First-principles data

crystal & space group & case & functional & remark & result \\
\hline
α-Al₂O₃ & - & Mg_{Al}-Cuᵢ pair, charge -1, spin 1/2, about C3 symmetry, nucleus: O with 3 Al at 1.79 to 1.88 Å and 1 Cu at 2.14 Å, 2.38 Å from the atom with the most spin, mean of 3 alike & PBEsol on HSE06 geometries & this charge is never the stable one & isotropic hyperfine interaction with the oxygen-17 nucleus -156 MHz; anisotropic part b of the ¹⁷O hyperfine interaction (A∥ = a_iso + 2b) -12.9 MHz; Voronoi spin population of the atom 0.095 electrons \\
tetragonal SrTiO3 & I4/mcm & Mo on Ti's site, charge 0, spin 1, about C4h symmetry, nucleus: O with 1 Ti at 1.88 Å, 1 Mo at 2.02 Å and 4 Sr at 2.78 to 2.80 Å, 2.02 Å from the atom with the most spin, mean of 2 alike & r2SCAN on HSE06 geometries & some of the distortion may be the host's own; in a test radical the isotropic part was over 25% off the all-electron value & isotropic hyperfine interaction with the oxygen-17 nucleus 0.56 MHz; anisotropic part b of the ¹⁷O hyperfine interaction (A∥ = a_iso + 2b) 0.65 MHz \\
monoclinic HfO₂ & P2₁/c & Sr_{Hf}-Cuᵢ pair, charge 0, spin 1/2, about C1 symmetry, nucleus: O with 1 Cu at 1.91 Å, 2 Hf at 2.04 to 2.14 Å and 1 Sr at 2.36 Å, 1.91 Å from the atom with the most spin & PBEsol on HSE06 geometries & - & isotropic hyperfine interaction with the oxygen-17 nucleus -33.7 MHz; anisotropic part b of the ¹⁷O hyperfine interaction (A∥ = a_iso + 2b) -18.3 MHz; eQV_zz/h at the ¹⁷O nucleus -4.56 MHz; Voronoi spin population of the atom 0.111 electrons \\
hafnon (HfSiO₄) & - & P_{Si}-Y_{Hf} pair, charge +1, spin 1/2, about Cs symmetry, nucleus: O with 1 Si at 1.59 Å, 1 Hf at 2.12 Å and 1 Y at 2.35 Å, 2.52 Å from the atom with the most spin & DD-PBE0 on HSE06 geometries & - & isotropic hyperfine interaction with the oxygen-17 nucleus -1.18 MHz; anisotropic part b of the ¹⁷O hyperfine interaction (A∥ = a_iso + 2b) -4.76 MHz; eQV_zz/h at the ¹⁷O nucleus -3.10 MHz; Voronoi spin population of the atom 0.027 electrons \\
monoclinic ZrO2 & P21/c & Co on Zr's site, charge -1, spin 2, about C1 symmetry, nucleus: O with 1 Co at 2.01 Å and 2 Zr at 2.03 to 2.04 Å, 2.01 Å from the atom with the most spin & HSE06 & - & isotropic hyperfine interaction with the oxygen-17 nucleus -14.6 MHz; anisotropic part b of the ¹⁷O hyperfine interaction (A∥ = a_iso + 2b) -5.90 MHz; eQV_zz/h at the ¹⁷O nucleus -1.97 MHz; quadrupole asymmetry parameter 0.71; Voronoi spin population of the atom 0.141 electrons; s contribution to the site's PAW-sphere spin magnetisation 0.008 electrons \\
C-type Y₂O₃ & - & Zn_{Y}, charge +1, spin 1, on the Y site with 6 O at a mean 2.28 Å, about C2 symmetry, nucleus: O with 4 Y at 2.24 to 2.38 Å, 2.8 Å from the atom with the most spin, mean of 2 alike & PBEsol on HSE06 geometries & a lower, rearranged state exists & isotropic hyperfine interaction with the oxygen-17 nucleus -5.03 MHz; anisotropic part b of the ¹⁷O hyperfine interaction (A∥ = a_iso + 2b) -9.50 MHz; Voronoi spin population of the atom 0.126 electrons \\
α-quartz GeO₂ & P3₁21 & Mg_{Ge}, charge +2, spin 2, about C1 symmetry, nucleus: O with 2 Ge at 1.72 to 1.75 Å, 4.94 Å from the atom with the most spin & r2SCAN on HSE06 geometries & a lower, rearranged state exists; the ground state is unsure; in a test radical the isotropic part was over 25% off the all-electron value & isotropic hyperfine interaction with the oxygen-17 nucleus -0.40 MHz; anisotropic part b of the ¹⁷O hyperfine interaction (A∥ = a_iso + 2b) -3.46 MHz \\
MgO & Fm3̄m & Zr_{Mg}, charge 0, spin 1, about D4h symmetry, nucleus: O with 6 Mg at 2.09 to 2.11 Å, 4.71 Å from the atom with the most spin, mean of 8 alike & r2SCAN on HSE06 geometries & in a test radical the isotropic part was over 25% off the all-electron value & isotropic hyperfine interaction with the oxygen-17 nucleus -0.74 MHz; anisotropic part b of the ¹⁷O hyperfine interaction (A∥ = a_iso + 2b) -0.14 MHz \\
monoclinic Ga₂O₃ & - & Bi_{Ga}, charge +1, spin 1/2, on the Ga site with 6 O at a mean 2.00 Å, about Cs symmetry, nucleus: O with 3 Ga at 1.89 to 2.12 Å and 1 Bi at 2.25 Å, 2.25 Å from the atom with the most spin, mean of 2 alike & HSE06 & - & isotropic hyperfine interaction with the oxygen-17 nucleus -47.5 MHz; anisotropic part b of the ¹⁷O hyperfine interaction (A∥ = a_iso + 2b) -15.7 MHz; eQV_zz/h at the ¹⁷O nucleus -2.06 MHz; quadrupole asymmetry parameter 0.42; Voronoi spin population of the atom 0.091 electrons; s contribution to the site's PAW-sphere spin magnetisation 0.006 electrons \\
B4 ZnO & - & Ag_{Zn}-Liᵢ pair, charge +1, spin 1/2, about Cs symmetry, nucleus: O with 3 Zn at 1.95 to 1.99 Å and 1 Ag at 2.03 Å, 2.03 Å from the atom with the most spin & PBEsol on HSE06 geometries & - & isotropic hyperfine interaction with the oxygen-17 nucleus -9.31 MHz; anisotropic part b of the ¹⁷O hyperfine interaction (A∥ = a_iso + 2b) -21.7 MHz; eQV_zz/h at the ¹⁷O nucleus -1.92 MHz; Voronoi spin population of the atom 0.136 electrons \\
anatase (TiO₂) & - & Ni_{Ti}, charge +2, spin 1, about C2 symmetry, nucleus: O with 3 Ti at 1.92 to 1.99 Å, 2.75 Å from the atom with the most spin, mean of 2 alike & r2SCAN on HSE06 geometries & a lower, rearranged state exists; in a test radical the isotropic part was over 25% off the all-electron value & isotropic hyperfine interaction with the oxygen-17 nucleus -4.43 MHz; anisotropic part b of the ¹⁷O hyperfine interaction (A∥ = a_iso + 2b) -3.63 MHz \\
HfZrO₄ & Pc & La_{Zr}-Si_{Hf} pair, polar orthorhombic phase, Hf and Zr in alternate (001) planes, charge 0, spin 1/2, about C1 symmetry, nucleus: O with 1 Si at 1.70 Å, 2 Zr at 2.27 to 2.41 Å and 1 Hf at 2.71 Å, 2.59 Å from the atom with the most spin & DD-PBE0 on HSE06 geometries & a lower, rearranged state exists & isotropic hyperfine interaction with the oxygen-17 nucleus -3.82 MHz; anisotropic part b of the ¹⁷O hyperfine interaction (A∥ = a_iso + 2b) -3.73 MHz; eQV_zz/h at the ¹⁷O nucleus -4.05 MHz; Voronoi spin population of the atom 0.019 electrons \\